Calculated properties

| Crystal | Case | Theory | Remark | Result |
|---|---|---|---|---|
| hydroxylated rutile SnO2(110), with 4.7 terminal OH and 4.7 bridging OH per nm² | Ga atom (in C2H5Ga; bonded to C, and to 4 O of the surface) of the adsorbed product of the step O-H* + O-GaEt2* → (O)2GaEt* + C2H6 (earlier: GaEt3 binds at O-H and loses Et as C2H6), coverage 0.78 per nm² | r2SCAN ΔSCF on r2SCAN+rVV10 geometries | not checked against measurements; the product may have lower forms | Ga 2p3/2 core-level shift (CLS) vs. gas-phase TEGa Ga bonded to 3 C 0.26 eV; initial-state part of the Ga 2p3/2 shift (relative to Ga bonded to 3 C in gaseous GaEt3) 0.96 eV; final-state (screening) part of the Ga 2p3/2 shift (relative to Ga bonded to 3 C in gaseous GaEt3) -0.70 eV |
| GaN(10-10) with coadsorbed NH$_2$ and H, one on each first-layer Ga and N atom, respectively | surface Ga atom (bonded to 3 N, and to O of the adsorbate; 1.8 Å below the adsorbate-free surface's top heavy atom) beside reacted atomic O (turned into H2NO (with NH2 from the slab, on Ga)), adsorption density 1.01 nm⁻² | HSE06 ΔSCF on r2SCAN+rVV10 geometries | its lab check passed, but had no case like this; other products may be lower | Ga 2p3/2 chemical shift referenced to the substrate's own Ga 2p3/2 line 0.20 eV |